Calculated properties

YGe2NbO8 (space group I-4), Si atom occupying a Ge lattice site (Si_{Ge}) (site 1 of 2), 1 in 4 | HSE06@PBE | calculated width of the largest electronic gap close to E_F: 4.766 eV | calculated energy of the lowest unoccupied state relative to the highest occupied state: 4.766 eV
ZnMgBr4 (space group C2/m), nanosheet, 1 layer | PBE+D3(BJ) | ΔH_f: -1.32 eV/atom
(100) Ga2InPAs2 surface (space group Imm2), 6.1 Å film | HSE06@PBE | calculated direct band gap: 1.470 eV
Ta4SeS, P substituting for S in a sheet, 1 in 4 | PW91 | calculated energy of the lowest unoccupied state relative to the highest occupied state: 0.000 eV
Ti3HfCN (space group Amm2), Zr atom occupying a Hf lattice site (Zr_{Hf}), 1 in 4 | PET-OMat-S (machine-learned potential) | energy of substitution: 0.13 eV
ZrTi, slab cut parallel to the (100) plane, about 8 Å thick ({11-20} on the underlying hexagonal axes) | PBEsol | density of states within about 0.2 eV of the Fermi energy: 1.323 states/eV per atom
gallium(II) sulfide (GaS) (space group R3m), nanosheet, 2 layers | PBE+D3(BJ) | cleaving energy: 0.31 J/m^2
Sb3GaSe3STe2, nanosheet | BLYP (remark: doubtful) | electron affinity: 4.32 eV